Compound  System  Method  Remark  Result
scission of surface-bound Ir(CH$_{2}$CH)(C$_{2}$H$_{4}$) into surface-bound Ir(CH$_{2}$CH) and C$_{2}$H$_{4}$ on Ir(100)  -  r2SCAN+rVV10//rev-vdW-DF2  this method puts whole depositions too far uphill  ΔE$_{r}$ (each adsorbed species calculated separately) 0.23 eV
the reaction Cu(CH3)* + H* → Cu* + CH4* on Al/Cu-terminated η2-CuAl(001) (axes b < c < a)  -  r2SCAN+rVV10//rev-vdW-DF2  this method puts whole depositions too far uphill  ΔE$_{r}$ (each adsorbed species calculated separately) 0.34 eV
the reaction Zr(CH3O)(MeCp)(CH3)* → Zr(CH3O)(CH3)* + (MeCp)* on Al-terminated D023-ZrAl3(110)  -  RPBE//rev-vdW-DF2  this method puts whole depositions too far uphill  ΔE$_{r}$ (each adsorbed species calculated separately) 0.47 eV
reaction Rh(CH$_{2}$CHCHCH$_{2}$)* + O* → Rh(CH$_{2}$CHCHCH)* + OH* on the Rh(100) surface  -  RPBE//rev-vdW-DF2  this method puts whole depositions too far uphill  ΔE$_{r}$ (each adsorbed species calculated separately) -0.03 eV
clean Pt(111)  reaction Ta(NMe2)5 → Ta(NMe2)4* + NMe2* (dissociative adsorption), periodic surface cell, 1.07 nm²  r2SCAN+rVV10  not checked against measurements; its electronic state is in doubt  ΔE$_{rxn}$ from the separated reactants to the product -2.39 eV
the reaction HCHO* → HCO* + H* on Al/Ru-terminated RuAl(110)  -  RPBE//rev-vdW-DF2  not checked against measurements  ΔE$_{r}$ (each adsorbed species calculated separately) -0.54 eV
reaction Ni(tmeda)Cl* + AlH(CH3)2Cl* → Ni(tmeda)(CH3)Cl* + AlH(CH3)Cl* on Al-terminated Ni2Al3(10-11)  tmeda: tetramethylethylenediamine  rev-vdW-DF2  this method puts whole depositions too far uphill; a bond is so stretched that an adsorbate may be little more than its pieces  ΔE$_{r}$ (each adsorbed species calculated separately) 0.27 eV
Ge(110) covered by 1 ML F (one per top Ge atom)  etch step H(g) → H (on the site's own Ge), with the surface's Ge-Ge parted (the first reaction of H• near the Ge-Ge back bond of (*Ge)(*GeF)GeF2; once the site has reacted with 1 F2), 1.36 nm^2 surface supercell  HSE06-D3(BJ)//r2SCAN+rVV10 with a ωB97M-V cluster correction  not checked against measurements  ΔE from the separated reactants to the product -1.52 eV
reaction Ni(tmeda)(C2H4)Cl* → Ni(tmeda)Cl* + C2H4* on Al-terminated NiAl(100)  tmeda: tetramethylethylenediamine  rev-vdW-DF2  this method puts whole depositions too far uphill; a bond is so stretched that an adsorbate may be little more than its pieces  ΔE$_{r}$ (each adsorbed species calculated separately) -1.94 eV
densified SiO$_{2}$ glass  reaction Si-O + HCl → Si-Cl + H-O of one molecule with one Si-O bond, averaged over 3 representative bonds  PBE0-D3(BJ) on r2SCAN+rVV10 geometries  the same calculation in r2SCAN+rVV10 missed its lab check on reaction energies; the glass is a bond-switching model; at some sites the attacked bond doesn't fully break  net reaction energy E$_{rxn}$ (reference: molecule in vacuum and empty glass matrix, negative values favorable) 1.88 eV
CH$_{3}$CH$_{2}$OH* → CH$_{2}$CH$_{2}$OH* + H* on Ru(0001) precovered with 5.9 Cl/nm²  cell cross-section 1.02 nm^2  rev-vdW-DF2  not checked against measurements  ΔE$_{r}$ (each adsorbed species calculated separately) 0.22 eV
the reaction CH3CNC(CH2)CH2* → CH2C(CH2)NCCH2* + H* on Co/Si-terminated CoSi2(110)  -  RPBE//rev-vdW-DF2  not checked against measurements; the surface itself rearranges  ΔE$_{r}$ (each adsorbed species calculated separately) 0.33 eV
reaction CH$_{3}$C(O)$_{2}$CHC(CH$_{2}$)O* + O* → CH$_{3}$C(O)$_{2}$CC(CH$_{2}$)O* + OH* on the Mo(111) surface  -  RPBE//rev-vdW-DF2  not checked against measurements  ΔE$_{r}$ (each adsorbed species calculated separately) 0.48 eV